First-principles data

PBE0-D3(BJ)//ωB97X-D3(BJ) run on the gas-phase dissociation TiCl2(NH3) → TiCl2 + NH3 (remark: not checked against measurements) finished: energy required to break the bond at T = 0 K = 1.29 eV
ωB97M-V//ωB97X-D3(BJ) run on Ge(OH) + Cl channel of gas-phase GeCl(OH) dissociation (remark: not checked against measurements) finished: energy required to break the bond at T = 0 K = 4.30 eV
B2GP-PLYP-D3(BJ)//ωB97X-D3(BJ) run on reaction Y(SH)(g) → Y(g) + SH(g) (remark: not checked against measurements; an atom's spin-orbit lowering may be too small) finished: energy required to break the bond at T = 0 K = 3.97 eV
r2SCAN-D4//ωB97X-D3(BJ) run on the gas-phase dissociation Hguan → (CH3)2CHNHC(N(CH3)2)NC(CH3)2 + H, parent molecule: N,N'-diisopropyl-N'',N''-dimethylguanidine (remark: not checked against measurements) finished: energy required to break the bond at T = 0 K = 3.46 eV
r2SCAN-D4//ωB97X-D3(BJ) run on gas-phase dissociation Mo(iPrCp)H2 → MoH2 + iPrCp (remark: not checked against measurements) finished: energy required to break the bond at T = 0 K = 3.21 eV
PBE0-D3(BJ)//ωB97X-D3(BJ) run on bond scission in a free RuI2(CO)3 molecule to form RuI2(CO)2 and CO (remark: not checked against measurements) finished: energy required to break the bond at T = 0 K = 1.31 eV
r2SCAN-D4//ωB97X-D3(BJ) run on gas-phase dissociation IrCp(CO)(N2) → IrCp(N2) + CO (remark: not checked against measurements) finished: energy required to break the bond at T = 0 K = 2.98 eV
PBE0-D3(BJ)//ωB97X-D3(BJ) run on gas-phase dissociation BH(NEt2) → B(NEt2) + H (remark: not checked against measurements) finished: energy required to break the bond at T = 0 K = 3.11 eV
ωB97M-V//ωB97X-D3(BJ) run on bond scission in a free AlCl(OSiH3) molecule to form AlCl and SiH3O (remark: not checked against measurements) finished: energy required to break the bond at T = 0 K = 3.47 eV
ωB97M-V//ωB97X-D3(BJ) run on the gas-phase dissociation Ga(MeCp)Me → GaMe + MeCp (remark: not checked against measurements) finished: energy required to break the bond at T = 0 K = 1.11 eV
PBE0-D3(BJ)//ωB97X-D3(BJ) run on bond scission in a free W(CO)3(PH3) molecule to form W(CO)2(PH3) and CO (remark: not checked against measurements) finished: energy required to break the bond at T = 0 K = 2.54 eV
ωB97M-V//ωB97X-D3(BJ) run on CaCl + Cl channel of gas-phase CaCl2 dissociation (remark: not checked against measurements) finished: energy required to break the bond at T = 0 K = 5.02 eV
CCSD(T)//ωB97X-D3(BJ) run on the gas-phase dissociation AsH2(iPr) → AsH2 + iPr (remark: not checked against measurements) finished: energy required to break the bond at T = 0 K = 2.46 eV
r2SCAN-D4//ωB97X-D3(BJ) run on gas-phase dissociation ZrCl(OEt) → ZrCl + OEt (remark: not checked against measurements; a ground state's spin is unsure; a structure keeps a stray imaginary mode) finished: energy required to break the bond at T = 0 K = 4.98 eV
CCSD(T)//ωB97X-D3(BJ) run on gas-phase dissociation 1,3-C4H6 → C2H3 + C2H3, parent molecule: 1,3-butadiene (remark: not checked against measurements) finished: energy required to break the bond at T = 0 K = 4.90 eV
ωB97M-V//ωB97X-D3(BJ) run on gas-phase dissociation SnMe2Et → SnMe2 + C2H5 (remark: not checked against measurements) finished: energy required to break the bond at T = 0 K = 1.47 eV